Computed values

According to DFT-r2SCAN, Mn4CoNi3 (Fmm2) has a heat of formation of -0.13 eV atom⁻¹.

At the HSE12 level, Mn3Sn2 (Pnma) shows a total magnetic moment per atom of 2.55 μ_B/atom.

According to DFT-HSE06, Ti4CoAl3 (Cm) (under biaxial strain of +1% in the (001) plane) has a volume per atom of 15.5 Å³ per atom.

According to BEEF-vdW, Mn2CoPd9 (P4/mmm) has a density of states N(E) averaged over approximately EF ± 0.4 eV of 1.036 states/eV per atom, a spin polarisation in the vicinity of the Fermi level of -30.83 % and a largest single-site spin moment (m_max) of 4.041 μ_B.